Task: estimate the PET-MAD-S 1.6+D3(BJ) (machine-learned potential) result for Li6SbAs (#123) (m/n superlattice, m = 1, n = 1).
Answer: shear modulus (Hill average) 32.78 GPa, Young's modulus (Hill average) 76.84 GPa, Poisson's ratio (Hill average) 0.172, longitudinal speed of sound in a polycrystal 5.045 km/s, transverse speed of sound in a polycrystal 3.175 km/s and elastic Debye temperature 419.9 K

Q: What does PET-OMAD-S (machine-learned potential) give for Mg2CdZnTe4 (#38)?
A: The shear modulus (Hill average) is 13.61 GPa, the Young's modulus (Hill average) is 36.53 GPa, the Poisson's ratio (Hill average) is 0.342, the longitudinal speed of sound in a polycrystal is 3.456 km/s, the transverse speed of sound in a polycrystal is 1.692 km/s and the elastic Debye temperature is 177.9 K.

Task: estimate the PET-OMAD-S (machine-learned potential) result for Ag3Ga (Pm-3m).
Answer: shear modulus (Hill average) 22.10 GPa, Young's modulus (Hill average) 61.71 GPa, elastic constant C11 116.8 GPa, elastic constant C12 90.76 GPa, elastic constant C44 31.50 GPa and Poisson's ratio (Hill average) 0.397

Task: estimate the DFT (PBEsol) result for Al4As3Bi (#38).
Answer: shear modulus (Hill average) 33.75 GPa, Young's modulus (Hill average) 85.75 GPa, Poisson's ratio (Hill average) 0.271, longitudinal speed of sound in a polycrystal 4.875 km/s and transverse speed of sound in a polycrystal 2.734 km/s

Task: estimate the DFT (PBEsol) result for LiSr2AsO (#123).
Answer: shear modulus (Hill average) 43.95 GPa, Young's modulus (Hill average) 105.0 GPa, elastic constant C11 131.2 GPa, elastic constant C12 27.60 GPa, elastic constant C13 27.34 GPa and elastic constant C33 95.19 GPa

Task: estimate the MACE-MPA-0 (machine-learned potential) result for Rb3Al2GaBi3H3 (R3).
Answer: shear modulus (Hill average) 9.62 GPa, Young's modulus (Hill average) 25.08 GPa, highest zone-centre vibration of the computed cell 1462 cm⁻¹, energy of mixing from RbGaBiH and RbAlBiH in the P3m1 structure 1.801 meV/atom, Poisson's ratio (Hill average) 0.303 and longitudinal speed of sound in a polycrystal 2.643 km/s

Q: What does SevenNet-0 (machine-learned potential) give for NbVIr2O8 (Immm)?
A: The shear modulus (Hill average) is 63.53 GPa, the Young's modulus (Hill average) is 172.8 GPa, the Poisson's ratio (Hill average) is 0.360, the longitudinal speed of sound in a polycrystal is 6.026 km/s, the transverse speed of sound in a polycrystal is 2.816 km/s and the elastic Debye temperature is 420.2 K.

Q: What does HSEsol give for Mo2Pt3Ni (#187)?
A: The shear modulus (Hill average) is 44.56 GPa, the Young's modulus (Hill average) is 127.2 GPa, the elastic constant C11 is 342.8 GPa, the elastic constant C12 is 329.4 GPa, the elastic constant C13 is 184.8 GPa and the elastic constant C33 is 525.5 GPa.

Task: estimate the PET-MAD-S 1.6 (machine-learned potential) result for BaLa2Ag (P4mm).
Answer: shear modulus (Hill average) 12.27 GPa, Young's modulus (Hill average) 31.49 GPa, elastic constant C11 45.86 GPa, elastic constant C12 16.20 GPa, elastic constant C13 17.17 GPa and elastic constant C33 29.29 GPa

Task: estimate the hybrid DFT (HSE06) result for LaMnGa (P4/nmm) (remark: not the ground state; doubtful).
Answer: shear modulus (Hill average) 30.77 GPa, Young's modulus (Hill average) 77.73 GPa, elastic constant C11 103.6 GPa, elastic constant C12 15.03 GPa, elastic constant C13 42.98 GPa and elastic constant C33 83.22 GPa

Task: estimate the DFT (PBEsol) result for PdNiBi (#189).
Answer: shear modulus (Hill average) 15.79 GPa, Young's modulus (Hill average) 44.83 GPa, elastic constant C11 121.1 GPa, elastic constant C12 100.7 GPa, elastic constant C13 65.89 GPa and elastic constant C33 132.3 GPa

Task: estimate the Stillinger-Weber (force field) result for Zn2CdHgS3Se (#6).
Answer: shear modulus (Hill average) 31.43 GPa, Young's modulus (Hill average) 82.11 GPa, highest zone-centre vibration of the computed cell 436.7 cm⁻¹, energy of mixing from Cd3HgS3Se and Zn3HgS3Se in the Pm structure 2.346 meV/atom, Poisson's ratio (Hill average) 0.306 and longitudinal speed of sound in a polycrystal 4.500 km/s

Task: estimate the MACE-MPA-0 (machine-learned potential) result for FeRh2In (#123).
Answer: shear modulus (Hill average) 64.10 GPa, Young's modulus (Hill average) 171.2 GPa, elastic constant C11 248.2 GPa, elastic constant C12 117.0 GPa, elastic constant C13 154.5 GPa and elastic constant C33 207.9 GPa

Q: What does DFT (PBEsol) give for Ag2SiSe2Te (#36)?
A: The shear modulus (Hill average) is 15.59 GPa, the Young's modulus (Hill average) is 42.63 GPa, the Poisson's ratio (Hill average) is 0.367, the longitudinal speed of sound in a polycrystal is 3.617 km/s and the transverse speed of sound in a polycrystal is 1.656 km/s.

Q: What does MACE-MPA-0 (machine-learned potential) give for NbW3Si8 (Pmmm)?
A: The shear modulus (Hill average) is 179.9 GPa, the Young's modulus (Hill average) is 442.9 GPa, the Poisson's ratio (Hill average) is 0.231, the longitudinal speed of sound in a polycrystal is 7.669 km/s, the transverse speed of sound in a polycrystal is 4.534 km/s and the elastic Debye temperature is 624.3 K.

Q: What does PET-OMAD-S (machine-learned potential) give for TaNi2Si2 (#139)?
A: The shear modulus (Hill average) is 66.42 GPa, the Young's modulus (Hill average) is 179.7 GPa, the elastic constant C11 is 248.5 GPa, the elastic constant C12 is 181.2 GPa, the elastic constant C13 is 171.1 GPa and the elastic constant C33 is 295.0 GPa.

Q: What does PET-OMAD-S (machine-learned potential) give for zinc-blende MgSe (F-43m)?
A: The shear modulus (Hill average) is 11.21 GPa, the Young's modulus (Hill average) is 31.00 GPa, the elastic constant C11 is 52.17 GPa, the elastic constant C12 is 40.16 GPa, the elastic constant C44 is 17.01 GPa and the Poisson's ratio (Hill average) is 0.383.

Task: estimate the MACE-MPA-0 (machine-learned potential) result for SrNiPtZn2 (#63).
Answer: shear modulus (Hill average) 26.67 GPa, Young's modulus (Hill average) 71.76 GPa, Poisson's ratio (Hill average) 0.345, longitudinal speed of sound in a polycrystal 3.715 km/s, transverse speed of sound in a polycrystal 1.806 km/s and elastic Debye temperature 225.7 K

Q: What does SevenNet-0 (machine-learned potential) give for Ge7C (#8) (remark: doubtful: it relaxed to a cell whose proportions differ from the given one's by over 8%)?
A: The shear modulus (Hill average) is 18.23 GPa, the Young's modulus (Hill average) is 49.19 GPa, the Poisson's ratio (Hill average) is 0.349, the Vickers hardness (empirical estimate) is 2.752 GPa, the longitudinal speed of sound in a polycrystal is 3.802 km/s and the transverse speed of sound in a polycrystal is 1.829 km/s.

Task: estimate the DFT (LDA) result for Cs2CdCl3I (#107).
Answer: shear modulus (Hill average) 6.91 GPa, Young's modulus (Hill average) 18.76 GPa, elastic constant C11 44.63 GPa, elastic constant C12 13.05 GPa and elastic constant C13 11.64 GPa

Q: What does HSE12s give for AgNi2Cu3 (#191)?
A: The shear modulus (Hill average) is 51.28 GPa, the Young's modulus (Hill average) is 133.9 GPa, the elastic constant C11 is 182.0 GPa, the elastic constant C12 is 90.26 GPa, the elastic constant C13 is 64.31 GPa and the elastic constant C33 is 231.1 GPa.

Task: estimate the PET-MAD-S 1.6 (machine-learned potential) result for Ag2RaSiS4 (#121).
Answer: shear modulus (Hill average) 13.42 GPa, Young's modulus (Hill average) 36.88 GPa, elastic constant C11 71.66 GPa, elastic constant C12 52.73 GPa, elastic constant C13 37.98 GPa and elastic constant C33 52.16 GPa

Task: estimate the PET-OMat-S (machine-learned potential) result for LaAuAl (#44).
Answer: shear modulus (Hill average) 29.42 GPa, Young's modulus (Hill average) 77.05 GPa, highest zone-centre vibration of the computed cell 271.3 cm⁻¹, Poisson's ratio (Hill average) 0.309, longitudinal speed of sound in a polycrystal 3.556 km/s and transverse speed of sound in a polycrystal 1.869 km/s

Q: What does DFT (LDA) give for Br4ICl3 (#44)?
A: The shear modulus (Hill average) is 7.71 GPa, the Young's modulus (Hill average) is 20.02 GPa, the highest zone-centre vibration of the computed cell is 275.3 cm⁻¹, the energy of mixing from BrCl and BrI in the Cmcm structure is -12.32 meV/atom and the Poisson's ratio (Hill average) is 0.297.